r2SCAN+rVV10 predicts that a surface Si atom (bonded to 3 Si, and to Ti of the adsorbate; 0.3 Å below the adsorbate-free surface's top heavy atom; one of 2 alike) beside reacted TiI4 (split into I3Ti (on Si) and I (on Si)) on clean Si(100)-p(2×2) with buckled dimers (at a coverage of 0.85/nm²) (remark: other products may be lower) has a smallest bond length d(Si–Si) of 2.35 Å, a length of the longest silicon–silicon bond of 2.41 Å and a Si–Ti bond length to the adsorbate of 2.46 Å. r2SCAN+rVV10 predicts that a surface Si atom (bonded to 2 Si and 4 Ti, and to Si of the adsorbate; 0.1 Å above the adsorbate-free surface's top heavy atom) beside reacted SiHCl3 (split into Cl2HSi (on Si and Ti) and Cl (on Ti)) on clean (001) face of TiSi2 in the C54 structure (at a coverage of 0.64/nm²) (remark: the thin slab distorts; the surface is metastable, as it has a lower form; other products may be lower) has a smallest bond length d(Si–Si) of 2.55 Å, a length of the longest silicon–silicon bond of 2.56 Å, a smallest bonded Si–Ti distance of 2.64 Å, a d_max(Si–Ti) of 2.94 Å and a d(Si–Si) to the adsorbate of 2.33 Å.